- wurtzite aluminum nitride, Mg atom occupying an Al lattice site neighboring a missing Al atom, charge -1, spin 3/2, about Cs symmetry, nucleus: Al with 4 N at 1.86 to 1.89 Å, 5.01 Å from the atom with the most spin, mean of 2 alike: DFT-HSE06 (remark: the isotropic part lacks core polarization) isotropic ²⁷Al HFCC -9.18 MHz, ²⁷Al dipolar hyperfine coupling b (A∥ = a_iso + 2b) 0.36 MHz